DFT results

We ran DFT-LDA on a sheet of LiScI4 [C2/m] (4 layers) (remark: doubtful) and found that its effective mass of electrons is 0.66 m0.
When a neutral Ar_i center in rhombohedral polonium (32 atoms per supercell) is calculated with DFT (PBEsol), the maximum atomic displacement in the host lattice is 0.339 Å.
We ran HSE06 hybrid DFT on MgSb2P2O10 [P1] and found that its computed largest eigenvalue gap in the neighborhood of the Fermi level is 4.109 eV and its computed gap between the highest occupied and lowest unoccupied levels is 4.109 eV.
We ran vdW-DF3-opt2 on an Au_Sn center in Ni3Sn [P63/mmc] (on 1 of 6 sublattice sites) and found that its density of states within about 0.4 eV of the Fermi energy is 1.193 states/eV per atom.